Simulation summary

- Sn(NMe2)4 adsorbed on bare Co(0001), not dissociated, surface concentration 0.68E14 cm-2: vdW-DF2 (remark: at best metastable, as a reacted form is lower in r2SCAN+rVV10) shortest N_ads–Co_surf bond distance 2.35 Å
- an N dangling bond (backed by two Si) near the interface of SiO2 on Si3N4, 3.7 Å into the amorphous Si3N4 from interface 2: DFT-HSE06 (remark: one site in one model; shallow levels aren't counted; the defect moves or rebonds away from this site) thermodynamically stable charge state with EF at the valence band maximum of amorphous Si3N4 2 e, stable charge q with the Fermi energy at the amorphous Si3N4 conduction-band edge -1 e
- gas-phase reaction SnMe(NMe2)3 + NH3 → SnMe(NH2)(NMe2)2 + HNMe2: CCSD(T)//PBE0-D3(BJ) (remark: not checked against measurements) reaction enthalpy at 298 K 3.4 kJ mol⁻¹
- interstitial H at the coincidence interface of NiAl(110) with Ta-terminated WC-type TaN(0001), one solute atom per 1.51 nm², with TaN strained 1.5% and -0.6% to fit a 13:20 surface-cell match at 16.1° rotation: DFT-PBEsol (remark: the same calculation in r2SCAN missed its lab check; an idealized interface, with no sites tried inside the TaN; the conductor would break within itself first) Rice-Wang embrittlement energy per solute atom, signed negative for embrittlers and positive for cohesion enhancers, solute ending up on the TaN fracture surface -1.21 eV
- pristine Cu2O(111), ordered monolayer of the carboxylic acid C7H6O2 (R-COOH → RCOO* + H*, R = phenyl, H* on a surface anion): rev-vdW-DF2 (remark: this kind of calculation missed its lab check; a non-stoichiometric surface may be more stable; at one density or more, not every molecule is bonded to the surface; at one density or more, protons moved, so the layer isn't quite the equation's product; at one density or more, includes a rearrangement of the surface) more stable of the coverages 3.23 and 4.84 by energy per molecule 3.23 molecules/nm²
- decomposition of adsorbed CH3CCHCCH3 to adsorbed CH3CCH and adsorbed CH3C on Al/Ni-terminated NiAl(110): r2SCAN+rVV10//rev-vdW-DF2 (remark: not checked against measurements) reaction energy for separately adsorbed reactants and products -0.28 eV
- one Y atom on defect-free freestanding single-layer 1T-PtS2: rev-vdW-DF2 on r2SCAN+rVV10 geometries (remark: the same calculation in r2SCAN+rVV10 missed its lab check) Eb at the lowest-energy site, relative to the free atom (positive = bound) 6.01 eV, energy at the penetration transition state, referenced to the free atom -3.19 eV
- the gas-phase dissociative ionization e⁻ + CoI → Co⁺ + I + 2 e⁻: r2SCAN-D4//ωB97X-D3(BJ) (remark: not checked against measurements; includes a large, rough spin-orbit shift) thermochemical threshold Eth(0 K) 10.78 eV
- the gas-phase dissociation Me-amd⁻ → CH3NCNCH3⁻ + CH3, parent molecule: the neutral radical of the N,N'-dimethylacetamidinato ligand: ωB97M-V//ωB97X-D3(BJ) (remark: not checked against measurements) D(0 K) 3.43 eV
- Ru(0001) with Si in a quarter of its top layer: RPBE (remark: the added element's arrangement is assumed) E_vac − EF 4.62 eV
- SiOₓ (amorphous, x = 1.75, cell formula Si40O70), one H2O molecule, in the ring of 11 Si and 9 O forming one cell's limiting constriction, whose centre lies 2.03 Å from the nearest atom of the undistorted network, shortest contact 1.68 Å for H···O: transition-state theory on r2SCAN+rVV10 (remark: not checked against measurements; the glass is a bond-switching model; uncertain by an order of magnitude or more; a real film may be far more permeable) common logarithm of that cell's permeation coefficient in mol/(m s Pa) for a dilute gas at 200 °C -19.2, common logarithm of that cell's permeation coefficient in mol/(m s Pa) for a dilute gas at 400 °C -18.0, common logarithm of that cell's permeation coefficient in mol/(m s Pa) for a dilute gas at 900 °C -16.7
- B at the Σ3 (111)[1-10] symmetric tilt grain boundary in bcc Mo, one solute atom per 0.69 nm²: DFT-PBEsol (remark: only its sign in r2SCAN was checked against measurements) free-surface minus interface segregation energy per solute atom (Rice-Wang, negative = embrittling), with the most stable site on either fracture surface 0.88 eV
- zinc blende GaN with Zn on 16.7% of the cation sites and Ti on 16.7% of the cation sites, stress-free, one quasi-random Ga32Zn8Ti8N48 cell: r2SCAN+rVV10 unit-cell volume per cation site 23.08 Å^3
- interstitial H near the interface of pseudomorphic Si0.5Ge0.5 on Si(001), 0.0 Å into the Si from interface 1, bonded to 1 Ge + 1 Si at charge +1, bonded to 1 Si at charge -1: HISS (remark: one site in one model; the same calculation in HSE06 missed its lab check) Et − Ev (+1/-1), Si0.5Ge0.5 0.45 eV
- amorphous InGaZnO4, Zn atom (with a share of the trapped electrons; neighbours O at 2.02, 2.02 and 2.03 Å; nearest metal In at 2.50 Å; 5.41 Å from the defect) at an O vacancy holding one H (charge -1; as H on metal; the missing O was bonded to 1 In and 3 Zn; nearest metals Zn at 1.7 Å, Zn at 1.9 Å, Zn at 2.6 Å, In at 3.1 Å and Ga at 3.3 Å): DFT-r2SCAN (remark: such values missed their lab check; a learned potential made the glass; metals trap two of the electrons, and in HSE06 such forms are almost never as stable as charge +1) ⁶⁷Zn quadrupolar coupling constant C_Q 20.4 MHz, electric field gradient asymmetry parameter 0.44
- reaction MgBr(OH)(g) + e⁻ → Mg(OH)⁺(g) + Br(g) + 2e⁻: PBE0-D3(BJ)//ωB97X-D3(BJ) (remark: not checked against measurements) thermochemical threshold Eth(0 K) 11.62 eV
- acetylacetone (enol) adsorbed on bare Cu(111), not dissociated, surface concentration 1.14E14 cm-2: vdW-DF2 (remark: the same calculation in r2SCAN+rVV10 missed its lab check) energy of adsorption, negative when adsorption is favorable -0.52 eV
- YGe3 (space group Cmcm), r²SCAN geometry, c < a < b setting: HSE06 + Boltzmann transport with a constant mean free path (remark: the same calculation in r2SCAN missed its lab check; so anisotropic that a polycrystal's value can lie far from the mean) 295 K ordinary Hall coeff. (low field, B along a, − for electrons, + for holes) -2.73 ×10⁻¹⁰ m³/C, low-field ordinary Hall constant at 295 K for a field applied along the b direction (positive if hole-like) 3.06 ×10⁻¹⁰ m³/C, RH (ordinary, B → 0, B ∥ c, T = 295 K, negative if electron-like) 0.730 ×10⁻¹⁰ m³/C, low-field ordinary Hall constant at 295 K, averaged over field directions (positive if hole-like) 0.352 ×10⁻¹⁰ m³/C
- a-SiO2 with Si-CH3 species at an areal density of 4.1 nm⁻², etch step (*O)2Si(CH3)2 + HF(g) → (*O)SiF(CH3)2 + *OH (HF breaking the Si-O back bond), Si site, starting coordination 2 O (1.64, 1.65 Å) + 2 C (1.84, 1.85 Å), rupture of the 1.65 Å bond, lateral cell area 1.45 nm²: transition-state theory on HSE06-D3(BJ)//r2SCAN+rVV10 with a CCSD(T) cluster correction (remark: r2SCAN+rVV10 missed its lab check on barriers; may include the release of crowding strain; one patch of a glass that a learned potential made; one site of one small amorphous model) log10 of the forward rate per vacant site (s⁻¹) from the gas at a reactant partial pressure of 1 Torr and 25 °C -17.0, log10 of the forward rate per vacant site (s⁻¹) from the gas at a reactant partial pressure of 1 Torr and 250 °C -8.6, log10 of the forward rate per vacant site (s⁻¹) from the gas at a reactant partial pressure of 1 Torr and 600 °C -4.1, log10 of the elementary-step rate constant in s⁻¹ from the adsorbed state at T = 25 °C -13.2, log10 of the elementary-step rate constant in s⁻¹ from the adsorbed state at T = 250 °C -2.6, log10 of the elementary-step rate constant in s⁻¹ from the adsorbed state at T = 600 °C 3.0
- NMe3 adsorbed on a free monolayer of MoS2, not dissociated, surface concentration 0.72E14 cm-2: RPBE-D3//r2SCAN+rVV10 (remark: not checked against measurements) energy of adsorption, negative when adsorption is favorable -0.48 eV
- pristine W(110) compared to a-SiO2 with a surface OH density of 4.1 per nm², initial uptake of HfCl4 after the inhibitor acetic acid (100 Pa; a full layer wherever it stays), precursor gas at 10 Pa: transition-state theory on r2SCAN+rVV10 (no better than guessing on published processes) (remark: this method missed its lab check on sticking probabilities; first steps on ideal surfaces, not a film's selectivity; one patch of a glass that a learned potential made; the limits are for a further step that takes 1 s or no time; the slab has a lower form; this approach missed its lab check on selectivity; uptake on SiO2 may be too low; uptake on W(110) is rough) lower bound on the uptake rate on W(110) relative to that on SiO2 at 150 °C, as log10 -21.6, lower bound on the uptake rate on W(110) relative to that on SiO2 at 250 °C, as log10 -18.0, orders of magnitude by which uptake on W(110) is faster than on SiO2 at 150 °C, upper limit -11.3, orders of magnitude by which uptake on W(110) is faster than on SiO2 at 250 °C, upper limit -9.3
- HCl adsorbed on the mixed nickel/silicon-terminated (111) face of NiSi already covered with 3.5 chlorine atoms per square nanometer, simulation cell of 1.16 nm² in the surface plane: r2SCAN+rVV10//rev-vdW-DF2 (remark: the same calculation in rev-vdW-DF2 missed its lab check on clean surfaces) Ead (negative = bound) -0.28 eV, adsorption energy penalty vs. the clean surface (positive = weaker binding) 0.01 eV
- bixbyite In2O3, Pd-on-In substitution (PdIn), S6 site of the In sublattice, net charge +1, 1x10^20 defects per cm^3, ignoring scattering by free electrons and holes: r2SCAN + T-matrix and Boltzmann transport (remark: this method missed its lab check on dopants that give free carriers; the defect's scattering is probably a little low) relative decrease in lattice thermal conductivity κL at 300 K 5.1 %, increase in thermal resistivity at 300 K 4.0 m K/kW
- hydroxylated (001) face of monoclinic-phase HfO2 bearing 7.6 bridging OH groups per square nanometer, N atom (in C6H18N3Sn; bonded to 2 C and Sn, and to Hf of the surface) of the adsorbed product of the step O-H* + Sn(NMe2)4 → O-Sn(NMe2)3* + HNMe2, coverage 0.95 × 10¹⁴ cm⁻²: HSE06 ΔSCF on r2SCAN+rVV10 geometries (remark: its lab check passed, but had no case like this; the product may have lower forms) N 1s XPS peak position on a binding-energy scale zeroed at the adsorbate-free surface's vacuum level and calibrated with one measured line 403.32 eV